{"formula": "AgPSe", "sg": "Pnma, #62", "xc": "DFT-HSE06", "remark": "doubtful: it includes the strain energy of another functional's geometry", "formation energy [eV per atom]": -0.1}
{"formula": "LiRuO3", "sg": "R3c, #161", "xc": "MACE-MPA-0 (machine-learned potential)", "formation energy [eV per atom]": -1.4}
{"formula": "ZnAl2SiN4", "sg": "I-42m, #121", "xc": "DD-r2SCANH", "computed electronic band gap [eV]": 5.3}
{"formula": "IrAsTe", "sg": "P213", "case": "O substituting for As, 1 in 8", "xc": "DFT-HSE06", "remark": "doubtful", "total spin magnetic moment of the cell [μ_B]": 0.500, "largest on-site spin moment [μ_B]": 0.131}
{"formula": "CaPtSn", "sg": "P-62m, #189", "xc": "PET-OMat-S (machine-learned potential)", "Voigt–Reuss–Hill shear modulus [GPa]": 29.29, "VRH Young's modulus [GPa]": 78.05, "c11 [GPa]": 117.9, "c12 [GPa]": 58.12, "c13 [GPa]": 65.87, "c33 [GPa]": 88.20}
{"formula": "Cu3AsSe4", "sg": "I-42m", "case": "S substituting for Se, 1 in 16", "xc": "optB88-vdW", "electronic DOS in a window of about ±0.4 eV centered on the Fermi energy [states/eV per atom]": 0.399}
{"formula": "CaNi3Sb2", "sg": "C2/m", "xc": "PBEsol+DMFT", "maximum PM-phase persistent d-shell moment [μ_B]": 0.108, "max. instantaneous d moment [μ_B]": 0.966, "QP mass enhancement": 1.406}
{"formula": "RbH2OF", "sg": "Pnma, #62", "case": "(010) surface plane, d_slab = 8.3 Å", "xc": "vdW-DF3-opt2", "valence band maximum below the vacuum level [eV]": 6.6}
{"formula": "TaCrN", "sg": "P31m, #157", "case": "(10-10) surface plane, d_slab = 13.1 Å", "xc": "r2SCAN+rVV10", "remark": "doubtful: the run may have ended in a false, metastable or unconverged electronic or spin state", "electronic DOS in a window of about ±0.2 eV centered on the Fermi energy [states/eV per atom]": 0.574, "spin polarization ratio near the Fermi energy [%]": 43.84}
{"formula": "Sr2HfTe4", "sg": "Pbam, #55", "case": "(010) surface plane, d_slab = 6.6 Å", "xc": "DFT-HSE06", "valence band maximum below the vacuum level [eV]": 4.8}
{"formula": "Sr2CoPtO6", "sg": "I4/m, #87", "case": "(100) surface plane, d_slab = 5.2 Å", "xc": "DFT-HSE06", "remark": "doubtful: it includes the strain energy of another functional's geometry", "specific surface energy [J/m^2]": 0.8}
{"formula": "Pb4SnSe5", "sg": "Immm", "case": "(100) surface, 4.3 Å film", "xc": "AM05", "electron affinity χ [eV]": 3.1}
{"formula": "L10 AuCu", "sg": "P4/mmm, #123", "case": "Si_{Au} center, 1 in every 16 substituted", "xc": "HSE12", "remark": "doubtful: it relaxed to a cell whose proportions differ from the given one's by over 8%", "electronic DOS in a window of about ±0.4 eV centered on the Fermi energy [states/eV per atom]": 0.216}
{"formula": "La4Au3Ag", "sg": "Pm, #6", "xc": "v2-sregTM", "electronic DOS in a window of about ±0.4 eV centered on the Fermi energy [states/eV per atom]": 0.931}
{"formula": "Sc2AlSi2", "sg": "Immm", "xc": "DFT-r2SCAN", "cell parameter a [Å]": 3.930, "unit-cell edge length b [Å]": 5.518, "c [Å]": 8.066}
{"formula": "Ca2Pt4Zn3Sn", "sg": "P-4m2, #115", "xc": "HISS", "electronic DOS in a window of about ±0.4 eV centered on the Fermi energy [states/eV per atom]": 0.275}